Compound, Symmetry, Case, Functional, Result
orthorhombic Ti4Ni2P3 (titanium nickel phosphide), Amm2, -, r2SCAN meta-GGA, "phonon-limited resistivity at 300 K along the best direction in r2SCAN, with any correction for spin-orbit coupling 54.18 μΩ cm"
monoclinic intermetallic CaMg3Zn, P2_1/m, -, r2SCAN meta-GGA, "phonon-limited resistivity at 300 K along the best direction in r2SCAN, with any correction for spin-orbit coupling 9.70 μΩ cm"
orthorhombic Y2RhGe (yttrium rhodium germanide), Amm2, spin-orbit: if heavy, r2SCAN meta-GGA, "phonon-limited resistivity at 300 K along the best direction in r2SCAN, with any correction for spin-orbit coupling 52.64 μΩ cm; ratio of the highest to the lowest resistivity by direction in r2SCAN, with any correction for spin-orbit coupling 2.36; phonon-limited resistivity at 77 K by Ziman's formula 13.35 μΩ cm; rise of the phonon-limited resistivity with temperature at 300 K in r2SCAN, with any correction for spin-orbit coupling 0.348 % per K; Drude lifetime of the electrons at 300 K in r2SCAN, with any correction for spin-orbit coupling 7.7 fs; plasma energy in r2SCAN, with any correction for spin-orbit coupling 3.06 eV"
hexagonal intermetallic Sr2PdGa3, P-6m2, -, r2SCAN meta-GGA, "phonon-limited resistivity at 300 K along the best direction in r2SCAN, with any correction for spin-orbit coupling 23.58 μΩ cm"
orthorhombic Ti3ZnB4 (titanium zinc boride), Pmmm, -, r2SCAN meta-GGA, "phonon-limited resistivity at 300 K along the best direction in r2SCAN, with any correction for spin-orbit coupling 12.41 μΩ cm"
hexagonal GaTi3N2 (gallium titanium nitride), P6_3/mmc, -, r2SCAN meta-GGA, "phonon-limited resistivity at 300 K along the best direction in r2SCAN, with any correction for spin-orbit coupling 74.19 μΩ cm"
orthorhombic intermetallic CaAg6Al6, Immm, -, r2SCAN meta-GGA, "phonon-limited resistivity at 300 K along the best direction in r2SCAN, with any correction for spin-orbit coupling 13.06 μΩ cm"
Pd3S2, R32, -, r2SCAN meta-GGA, "phonon-limited resistivity at 300 K along the best direction in r2SCAN, with any correction for spin-orbit coupling 31.87 μΩ cm"